Simulation summary

When neutral Va(Sn) (next to 4 S and 2 Se) in HfSn3S7Se (space group No. 8) (24-atom supercell, referenced to the pure elements) is calculated with rVV10, the energy of formation is 2.94 eV.

When neutral Sb(i) in CoZnSb (space group No. 216) (24-atom supercell, referenced to the pure elements) is calculated with MS-PBEl (remark: doubtful: it includes the strain energy of another functional's geometry), the energy of formation is 1.35 eV.